DFT results

compound, symmetry, functional, formation energy from the elements [eV/atom]
cubic BaCaZnMg, "F4̄3m, cubic", vdW-DF-cx, -0.10